DFT results

At the r2SCAN level, the (121) surface of LuScAl2O6 [P21/m] (against: InP) shows a depth of the valence band maximum below the vacuum level in semilocal DFT of 7.41 eV and a χ (semilocal DFT) of 2.00 eV. According to HSE06, Cs₃HgInTeS₃ [P2₁/c] has a computed minimum direct band gap of 2.45 eV and a computed energy gap including spin-orbit interaction of 2.34 eV.